## single Li atom on freestanding 1T-PtSe2 monolayer with two Se vacancies at nearest sites on opposite faces, adatom at its adsorption site, supercell with 46 sheet atoms
HSE06+rVV10 on r²SCAN+rVV10 geometries results
E_HOMO − E_vac (atom side): -5.32 eV
E_LUMO − E_vac (atom side): -4.31 eV